Calculated properties

compound & case & method & remark & result \\
\hline
Ir(CH$_{2}$CHCH$_{2}$)$_{3}$_ads → Ir(CH$_{2}$CHCH$_{2}$)$_{2}$_ads + CH$_{2}$CHCH$_{2}$_ads on the Ir(111) slab (areal density of preadsorbed CH$_{2}$CHCH$_{2}$ = 1.9 nm⁻²) & periodic surface cell of 1.61 square nanometres & r2SCAN+rVV10//rev-vdW-DF2 & the same calculation in rev-vdW-DF2 missed its lab check on clean surfaces' barriers; any barrier to entering the layer is left out & E$_{a}$,app (from the gas-phase reactant) -0.76 eV \\
amorphous oxide with a metal composition of In:Ga:Zn = 2:1:2 & Zn atom (bonded to 5 O; 3.54 Å from the defect) at an O vacancy holding two H (charge +2; as one H on metal and a hydroxyl; the missing O was bonded to 2 In and 1 Zn; nearest metals In at 1.8 Å, Zn at 2.5 Å, Zn at 2.7 Å, In at 2.8 Å and Zn at 3.2 Å) & LAK on r2SCAN geometries & such values missed their lab check; a learned potential made the glass; the structure isn't a minimum in HSE06; includes a lasting rearrangement of the glass; the sign means little, as η is near 1 & QCC C_Q for Zn-67 17.2 MHz \\
periclase (MgO) & B$_{\mathrm{Mg}}$–V$_{\mathrm{O}}$ pair, charge 0, Cs symmetry, local vibrational mode: the 2nd highest of 2, an asymmetric O-B-O stretch & r2SCAN meta-GGA & its lab check passed, but had no case like this; may lie within the host's longitudinal optical band & harmonic vibrational frequency shift on substituting ¹⁰B for the defect's ¹¹B 17.2 cm-1 \\
dissociation of adsorbed cyclo[CH(SiI)CHCHCHCH] into adsorbed cyclo[CH(Si)CHCHCHCH] and adsorbed I on the Ni/Si-terminated NiSi(010) slab (axis convention b < a < c) & - & harmonic transition-state theory on rev-vdW-DF2 & this method missed its lab check on barriers; the saddle has no imaginary mode on a rigid slab & log10(k$_{1}$/s⁻¹), forward step, T = 200 °C 10.0; log10(k$_{1}$/s⁻¹), forward step, T = 300 °C 10.5; log10(k$_{1}$/s⁻¹), forward step, T = 400 °C 10.8; log10(k$_{rev}$/s⁻¹) at 300 °C, per site at unit coverages 9.3 \\